{"compound": "monoclinic HfNbN2", "space_group": "Cm, monoclinic", "method": "LDA", "remark": "doubtful: it includes the strain energy of another functional's geometry", "E_form [eV per atom]": -1.8}
{"compound": "hexagonal HfRhGe", "space_group": "P-62m, hexagonal", "system": "-3% isotropic strain within the (10-10) plane", "method": "r2SCAN", "average volume per atom [Å³ per atom]": 16}